Computed values

DFT-r2SCAN predicts that Zn₂CaSrTe₂O₁₀ (C2) (remark: doubtful: the cell and its end members may not have kept one structure) has a CaZnTeO₅–SrZnTeO₅ mixing energy (C2/c endmembers as reference) of -0.480 meV/atom.